First-principles data

formula; symmetry; system; theory; remark; result
clean (0001) surface of ruthenium; -; "band of the skeletal bend at CH bonded to two C and Ru (the 3rd highest in wavenumber of 3 such; 3 modes per cell) at the reacting site after the step RuCp2 → Ru(C5H5)* + C5H5*, slab model with a cell area of 1.0 nm²"; PBEsol; "such values missed their lab check in r2SCAN+rVV10; the product may have lower forms"; intensity-weighted mean harmonic frequency 567 cm-1
GaAs(110), with one OH on each top Ga and one H on each top As; -; "gain peak (mostly the O-H stretch of OH bonded to Ga; the lower in wavenumber of 2 such) in the infrared difference spectrum (after less before, reacting groups only, field normal to the surface, 20 cm-1 line width) of the step O-H* + MoO2Cl2 → O-MoO2Cl* + HCl, 1.4 nm² cell"; r2SCAN+rVV10; the product may have lower forms; harmonic vibrational frequency 3760 cm-1
4H-SiC; P63mc; Mg on Si's site next to Si on C's site, 4H polytype, charge +3, Cs symmetry, local vibrational mode: the 2nd highest of 4, mostly of atoms other than the defect's Si, in a phonon gap; RPBE at r2SCAN's lattice; its lab check passed, but had no case like this; harmonic frequency 665 cm-1
hydroxylated (-111)-oriented monoclinic HfO2 surface with 2.3 × 10¹⁴ terminal and 2.3 × 10¹⁴ bridging OH per cm²; -; "band of the rock of CH3 bonded to Al (mixed with the rock of CH3 bonded to Al and Hf; 2 modes per cell) at the reacting site after the step O-H* + AlMe3 → O-AlMe2* + CH4, slab model with a cell area of 1.3 nm²"; PBEsol; "such values missed their lab check in r2SCAN+rVV10; the product may have lower forms"; intensity-weighted mean harmonic frequency 664 cm-1
β-gallia; -; O-Si pair (O_{i}–Si_{Ga}), charge -1, at a 4-fold site of Ga, C1 symmetry, local vibrational mode: the 2nd highest of 3; r²SCAN; "its lab check passed, but had no case like this; the structure may be metastable in r2SCAN"; "harmonic frequency 871 cm-1; harmonic LVM frequency ω with ³⁰Si instead of ²⁸Si as the defect Si atom 869 cm-1; harmonic vibrational frequency with ¹⁸O substituted for ¹⁶O at the defect O atom 865 cm-1; harmonic wavenumber after ¹⁶O → ¹⁸O isotope substitution at an O site 2.34 Å from the defect O atom 854 cm-1"
wurtzite gallium(III) nitride; -; N-B pair (N_{i}–B_{Ga}), charge +1, Cs symmetry, local vibrational mode: the 6th highest of 8, in a phonon gap; r²SCAN; its lab check passed, but had no case like this; "harmonic frequency 458 cm-1; harmonic LVM frequency (defect nitrogen as ¹⁵N instead of ¹⁴N) 457 cm-1; harmonic local-mode frequency with boron-10 substituted for the defect's boron-11 atom 461 cm-1"
otherwise H-covered Ge(110); -; band of the Ge-P stretch of PH2 bonded to Ge (one mode per cell) at the reacting site after the step PH3(g) → PH2* + H* (at two bonded surface atoms (bare Ge and bare Ge)), 1.4 nm² cell; PBEsol; "another conformer than in r2SCAN+rVV10; the product may have lower forms"; harmonic vibrational frequency 331 cm-1
amorphous InGaZnO4 with 6.9 OH/nm²; -; band of the O-H stretch of hydrogen-bonded OH bonded to Ga and In (one mode per cell) at the reacting site before the step O-MoO2Cl* + H2O → O-MoO2(OH)* + HCl (earlier: MoO2Cl2 binds at O-H and loses Cl as HCl), slab model with a cell area of 1.2 nm²; rev-vdW-DF2; "such values missed their lab check in r2SCAN+rVV10; one small patch, and a learned potential made the glass"; harmonic vibrational frequency 3228 cm-1
adsorbate-free α-Al2O3(0001); -; band of the symmetric C-H stretch of CH3 bonded to N (2 modes per cell) at the reacting site after the step SiMe2(NMe2)2 → SiMe2(NMe2)* + NMe2*, slab model with a cell area of 1.4 nm²; r2SCAN+rVV10; "such values missed their lab check in r2SCAN+rVV10; other bonds also changed, which the equation doesn't show; the product may have lower forms"; "intensity-weighted mean harmonic frequency 3003 cm-1; ν_anh (Morse estimate) 2873 cm-1; harmonic frequency of the deuterated isotopologue (D replacing H) 2155 cm-1"
α-cristobalite SiO2(101) with 4.9 single silanols per nm²; -; "band of the symmetric Si-O stretch of O bonded to two Si (mixed with the motion of the slab's own bonds; one mode per cell) at the reacting site after the step O-H* + SiPh(OMe)3 → O-SiPh(OMe)2* + MeOH, 1.6 nm² cell"; r2SCAN+rVV10; "such values missed their lab check in r2SCAN+rVV10; the product may have lower forms; less sure, as it couples to atoms that were held"; "harmonic vibrational frequency 752 cm-1; harmonic frequency of the deuterated isotopologue (D replacing H) 726 cm-1"
bixbyite indium sesquioxide; Ia-3; Ga-C pair (GaIn–CO), charge +4, C1 symmetry, local vibrational mode: the 3rd highest of 3 found about its light atoms, mainly a stretch of Ga-C; PBEsol at r2SCAN's lattice; "its lab check passed, but had no case like this; the defect has a further local mode, which wasn't calculated"; harmonic frequency 783 cm-1
clean (110) surface of molybdenum; -; "band of the C-H stretch of CH3 bonded to N (the higher in wavenumber of 2 such; 2 modes per cell) at the reacting site before the step NMe2* → NMe* + CH3* (earlier: NMe2 is adsorbed alone), slab model with a cell area of 1.1 nm²"; rev-vdW-DF2; such values missed their lab check in r2SCAN+rVV10; intensity-weighted mean harmonic frequency 2897 cm-1